First-principles data

* alpha-cristobalite SiO2 (101) surface carrying 4.9 × 10¹⁴ single silanols/cm², band of the O-H stretch of weakly hydrogen-bonded OH bonded to Si (2 modes per cell) at the reacting site before the step Zn-O-H* + HfCl4 → Zn-O-HfCl3* + HCl (earlier: ZnMe2 binds at O-H and loses Me as CH4, then H2O replaces the grafted group's Me with OH, releasing CH4), computational cell 1.6 nm² in area: rev-vdW-DF2 (remark: not checked against measurements) per-cell infrared absorption intensity for light polarized normal to the surface 32 km/mol
* Si(100)-(2×1) with the dangling bond of each dimer atom saturated by H, band of the skeletal bend at C bonded to three C and Hf (mixed with the skeletal bend at CH bonded to two C and Hf; the higher in wavenumber of 2 such; 2 modes per cell) at the reacting site after the step Si-H* + Hf(MeCp)2Me(OMe) → Si-Hf(MeCp)2(OMe)* + CH4, computational cell 1.2 nm² in area: rev-vdW-DF2 (remark: not checked against measurements; the product may have lower forms) per-cell infrared absorption intensity for light polarized normal to the surface 0.0 km/mol